C (Fd-3m), Li on C's site, net spin 3 μB at charge 0 and 2 μB at charge -1 / HSE06 hybrid DFT (remark: the spin is unsure; such values missed their lab check) / emission FWHM at 0 K for electron capture in charge state 0 0.30 eV / emission FWHM at 0 K for hole capture in charge state -1 0.30 eV
the reaction 5 Ti(CH3)2Cp2(g) + 13 SiCl4(g) + 36 H2(g) → Ti5Si3(s) + 10 cyclo[CH(SiH3)CHCHCHCH](g) + 5 C2H4(g) + 52 HCl(g) / ωB97M(2) with measured sublimation enthalpies and rev-vdW-DF2's formation energy of the solid (remark: the same calculation in ωB97M-V missed its lab check) / Δ_rH(298 K) 47.65 eV
Al(111) (clean surface), surface Al atom (bonded to 9 Al, and to Mo of the adsorbate; 0.1 Å below the adsorbate-free surface's top heavy atom) beside intact adsorbed MoCl5, adsorbate coverage of 0.91 per nm² / r2SCAN on r2SCAN+rVV10 geometries (remark: may be in another magnetic state) / ground-state partial charge on Al from Bader analysis -0.30 e / final-state Bader charge of Al, including the core-hole charge -1.73 e
polar orthorhombic (Pca21) ZrO2 with Ca on 6.25% of the cation sites and Mo on 6.25% of the cation sites, stress-free, one quasi-random Zr28Ca2Mo2O64 cell, single domain, axis 1 the long one and 3 along the polarization as counted from fluorite / r2SCAN meta-GGA (remark: not checked against measurements) / effective d33,f of a film clamped by its substrate, along c -6.85 pm/V
pre-reaction complex of the gas-phase protolysis Ti(NH2)3F + NH3 → Ti(NH2)4 + HF, S = 0 / ωB97X-D3(BJ) / r_H–F (bond formed during the reaction) 2.74 Å / MBO of the H–F bond that forms in the reaction 0.00
sapphire (Al2O3), defect pair of H at an interstitial site and C at the O position, net spin moment: 1 μB for charge +2, 0 μB for charge +1, metastable defect configuration for charge +2 / HISS (remark: one charge is never the lowest (negative U); such values missed their lab check) / vertical luminescence energy for conduction-band electron capture, initial defect charge +2 4.77 eV / optical ionization energy (vertical) for electron detrapping from charge +1 8.77 eV / vertical PL energy, valence band hole captured by the defect at q = +1 0.68 eV / E_opt (vertical), hole photoionization to the valence band from charge +2 4.68 eV
S-for-anion substituted Pca21 ZrO2, 1.56% of the anion sites, variable-cell relaxation to zero stress, Zr32O63S supercell / r2SCAN meta-GGA (remark: not checked against measurements) / a-axis length 5.303 Å / b lattice parameter 5.090 Å / cell parameter c 5.106 Å
non-polar orthorhombic (Pbcn) HfO2 with Ce on 12.5% of the cation sites, clamped to the polar phase's (001) plane at -2% biaxial strain, in its own lowest orientation, one quasi-random Hf28Ce4O64 cell / r2SCAN+rVV10 / mean atomic charge of Ce from Bader analysis 2.43 e / mean atomic charge of Hf from Bader analysis 2.73 e / mean atomic charge of O from Bader analysis -1.35 e